First-principles data

HSE06 + one-dimensional multiphonon theory run on monoclinic zirconium dioxide, ruthenium dopant on a zirconium site, N↑ − N↓ equivalent to 1 μB at q = -1 and 0 μB at q = -2 (remark: depends on where the coupling is taken; such values missed their lab check badly, and real capture can be far faster) finished: direct multiphonon capture cross-section at 300 K (electron capture at charge -1) = 1.4e-20 cm², direct multiphonon capture cross-section at 150 K (electron capture at charge -1) = 3e-21 cm², direct multiphonon capture cross-section at 450 K (electron capture at charge -1) = 3e-20 cm², direct multiphonon capture coefficient at 300 K (electron capture at charge -1) = 9.2e-14 cm³/s, activation energy of the capture cross-section near 300 K (electron capture at charge -1) = 0.05 eV
HSE06 + one-dimensional multiphonon theory run on wurtzite gallium(III) nitride [P6₃mc, No. 186], silicon dopant on a gallium site next to a nitrogen vacancy, N↑ − N↓ equivalent to 0 μB at q = +2 and 1 μB at q = +1 (remark: the pair isn't bound at some charges; such values missed their lab check badly, and real capture can be far faster) finished: direct multiphonon capture cross-section at 300 K (electron capture at charge +2) = 2.8e-14 cm², direct multiphonon capture cross-section at 150 K (electron capture at charge +2) = 4.6e-14 cm², direct multiphonon capture cross-section at 450 K (electron capture at charge +2) = 2.1e-14 cm², direct multiphonon capture coefficient at 300 K (electron capture at charge +2) = 7.4e-07 cm³/s, activation energy of the capture cross-section near 300 K (electron capture at charge +2) = -0.02 eV
HSE06 + one-dimensional multiphonon theory run on monoclinic hafnia [P2₁/c, No. 14], chromium dopant on a hafnium site, N↑ − N↓ equivalent to 3 μB at q = -1 and 4 μB at q = -2 (remark: one vibration describes it poorly; other routes probably dominate; such values missed their lab check badly, and real capture can be far faster) finished: direct multiphonon capture cross-section at 300 K (electron capture at charge -1) = 9.4e-18 cm², direct multiphonon capture cross-section at 150 K (electron capture at charge -1) = 2.5e-18 cm², direct multiphonon capture cross-section at 450 K (electron capture at charge -1) = 1.6e-17 cm², direct multiphonon capture coefficient at 300 K (electron capture at charge -1) = 8.8e-11 cm³/s, activation energy of the capture cross-section near 300 K (electron capture at charge -1) = 0.04 eV
r²SCAN + one-dimensional multiphonon theory with HSE06 coupling run on InGaZnO4 [P2/m], Ag on Ga's site, with its cations ordered, net spin 1 μB at charge +1 and 0 μB at charge 0 (remark: one charge would lose its carrier to a band; depends on the cell's size; other routes probably dominate; such values missed their lab check badly, and real capture can be far faster) finished: direct multiphonon capture cross-section at 300 K (hole capture at charge 0) = 6.1e-21 cm²
HSE06 + one-dimensional multiphonon theory run on diamond cubic silicon, substitutional gold next to substitutional tellurium, N↑ − N↓ equivalent to 2 μB at q = +1 and 1 μB at q = 0 (remark: the spin is unsure; from an extrapolated curve; other routes probably dominate; such values missed their lab check badly, and real capture can be far faster) finished: direct multiphonon capture cross-section at 300 K (electron capture at charge +1) = 3.5e-22 cm², direct multiphonon capture cross-section at 450 K (electron capture at charge +1) = 1.9e-20 cm², direct multiphonon capture coefficient at 300 K (electron capture at charge +1) = 7.2e-15 cm³/s, activation energy of the capture cross-section near 300 K (electron capture at charge +1) = 0.28 eV
DD-r²SCAN + one-dimensional multiphonon theory with HSE06 coupling run on β-silicon nitride [P6₃/m, No. 176], oxygen dopant on a nitrogen site, N site, CN = 3 (Si), d_avg = 1.73 Å, M = 0 μB (q = +1), 1 μB (q = 0) (remark: one charge is never the lowest (negative U); one vibration describes it poorly; such values missed their lab check badly, and real capture can be far faster) finished: direct multiphonon capture cross-section at 300 K (hole capture at charge 0) = 8.3e-24 cm²
HISS + one-dimensional multiphonon theory with HSE06 coupling run on diamond-cubic germanium, vacancy next to interstitial hydrogen, N↑ − N↓ equivalent to 0 μB at q = -1 and 1 μB at q = -2 (remark: the spin is unsure; other routes probably dominate; such values missed their lab check badly, and real capture can be far faster) finished: direct multiphonon capture cross-section at 300 K (electron capture at charge -1) = 1.4e-20 cm²
HSE06 + one-dimensional multiphonon theory run on quartz (silicon dioxide) [P3₂21, No. 154], arsenic dopant on a silicon site next to an oxygen vacancy, total spin moment of 0 μB in the +1 charge state and 1 μB in the 0 charge state, with a metastable structure in the 0 charge state (remark: one vibration describes it poorly; from an extrapolated curve; near or past the s-wave limit, so it only shows fast capture; such values missed their lab check badly, and real capture can be far faster) finished: direct multiphonon capture cross-section at 300 K (electron capture at charge +1) = 8.9e-14 cm², direct multiphonon capture cross-section at 150 K (electron capture at charge +1) = 7e-14 cm², direct multiphonon capture cross-section at 450 K (electron capture at charge +1) = 9.7e-14 cm², direct multiphonon capture coefficient at 300 K (electron capture at charge +1) = 1.5e-06 cm³/s, activation energy of the capture cross-section near 300 K (electron capture at charge +1) = 0.01 eV
DD-r²SCAN + one-dimensional multiphonon theory with HSE06 coupling run on 4H-silicon carbide, cadmium dopant on a silicon site, hexagonal Si site, spin moment 3 μB in charge state +1 and 2 μB in charge state 0 (remark: other routes probably dominate; depends on where the coupling is taken; such values missed their lab check badly, and real capture can be far faster) finished: direct multiphonon capture cross-section at 300 K (hole capture at charge 0) = 2.5e-18 cm²
DD-r²SCAN + one-dimensional multiphonon theory with HSE06 coupling run on alpha-aluminum oxide [R-3c, No. 167], rhodium dopant on an aluminum site, N↑ − N↓ equivalent to 1 μB at q = +1 and 0 μB at q = 0 (remark: depends on where the coupling is taken; such values missed their lab check badly, and real capture can be far faster) finished: direct multiphonon capture cross-section at 300 K (hole capture at charge 0) = 1.5e-19 cm²
HSE06 + one-dimensional multiphonon theory run on wurtzite zinc(II) oxide [P6₃mc, No. 186], palladium dopant on a zinc site, N↑ − N↓ equivalent to 3 μB at q = +1 and 2 μB at q = 0 (remark: such values missed their lab check badly, and real capture can be far faster) finished: direct multiphonon capture cross-section at 300 K (hole capture at charge 0) = 9e-16 cm², direct multiphonon capture cross-section at 150 K (hole capture at charge 0) = 5.6e-16 cm², direct multiphonon capture cross-section at 450 K (hole capture at charge 0) = 1.2e-15 cm², direct multiphonon capture coefficient at 300 K (hole capture at charge 0) = 8.1e-09 cm³/s, activation energy of the capture cross-section near 300 K (hole capture at charge 0) = 0.02 eV
HISS + one-dimensional multiphonon theory with HSE06 coupling run on ZB indium(III) phosphide, gallium dopant on a phosphorus site, N↑ − N↓ equivalent to 2 μB at q = 0 and 1 μB at q = -1 (remark: the spin is unsure; the carrier changes its orbital on the way; from an extrapolated curve; other routes probably dominate; depends on where the coupling is taken; such values missed their lab check badly, and real capture can be far faster) finished: direct multiphonon capture cross-section at 300 K (electron capture at charge 0) = 6e-22 cm²
r²SCAN + one-dimensional multiphonon theory with HSE06 coupling run on 3C-gallium(III) phosphide, ruthenium dopant on a gallium site, N↑ − N↓ equivalent to 0 μB at q = +1 and 1 μB at q = 0 (remark: other routes probably dominate; such values missed their lab check badly, and real capture can be far faster) finished: direct multiphonon capture cross-section at 300 K (hole capture at charge 0) = 4e-19 cm²
DD-r²SCAN + one-dimensional multiphonon theory with HSE06 coupling run on zircon-type hafnium orthosilicate, hafnium vacancy, N↑ − N↓ equivalent to 0 μB at q = -2 and 1 μB at q = -3 (remark: a lower electronic state was found; one charge is never the lowest (negative U); one vibration describes it poorly; near or past the s-wave limit, so it only shows fast capture; such values missed their lab check badly, and real capture can be far faster) finished: direct multiphonon capture cross-section at 300 K (hole capture at charge -3) = 2.4e-12 cm²